When CoSn2 in Fm-3m is calculated with DFT (r2SCAN), the ΔH_f is 0.1 eV per atom. When In3Y2Si in Pmm2 is calculated with DFT (r2SCAN), the D_calc is 6.30 g cm⁻³.